First-principles data

r2SCAN+rVV10 run on bare TiN(100) slab, reaction SiMe2(C2H4CF3)(NMe2) → C7H15F3NSi* + H* (by C-H scission, with the H going to the surface's N; SiMe2(C2H4CF3)(NMe2) = (dimethylamino)dimethyl(3,3,3-trifluoropropyl)silane), cell footprint 1.16 nm² (remark: crowded by its periodic images) finished: dTS(H–N) of the bond formed in the reaction = 1.18 angstrom, dTS(C–H) of the bond cleaved in the reaction = 1.55 angstrom, lower bound on ν_imag of the transition state = 590 1/cm